Simulation summary

Formula, Symmetry, measured, Method, Result
monoclinic HfSe2S, "P2_1/m, no. 11", -, r2SCAN+rVV10, net spin moment 0.00 μ_B/atom
ScZrP2, R-3m, -, DFT (r2SCAN), net spin moment 0.00 μ_B/atom
NaGaGeS4, P21/c, -, r2SCAN+rVV10, crystal density 2.76 g cm⁻³; formation energy with respect to competing phases 43 meV/atom; crystal binding energy relative to isolated atoms 3.73 eV atom⁻¹
monoclinic Sc5As2, "C2/c, no. 15", -, DFT (r2SCAN), net spin moment 0.21 μ_B/atom
Ti2SnN, P63/mmc, -, DFT (r2SCAN), net spin moment 0.00 μ_B/atom
orthorhombic Cs2GeTe4, "Pnma, no. 62", -, r2SCAN+rVV10, shear modulus μ 10 GPa; Young modulus 26 GPa
rhombohedral GaTe, "R-3m, no. 166", "GaTe (layered, C2/m): band gap 1.8 eV (0 K)", hybrid DFT (HSE06), computed band gap 0.63 eV
hexagonal TaCoB, "P-62m, no. 189", -, DFT (r2SCAN), maximum on-site magnetic moment 1.14 μB; saturation magnetization 0.00 T; modulus of the electron spin polarization P(E_F) 0.00 %; magnetic energy difference ΔE = E_other − E_FM (lowest-energy other order) -50 meV per magnetic atom